amorphous Ge19Te74S7 by r²SCAN with HSE06's shift (remark: a learned potential made the glass; this method failed a lab check: Tauc gap, between like materials) -> calculated Tauc gap 0.687 eV
amorphous AlBSiON (16.8 at.% Al, 13.8 at.% B, 12.5 at.% Si, 29 at.% O and 27.9 at.% N) by r²SCAN with HSE06's shift (remark: a learned potential made the glass) -> calculated Tauc gap 4.98 eV, refractive index at 633 nm 1.822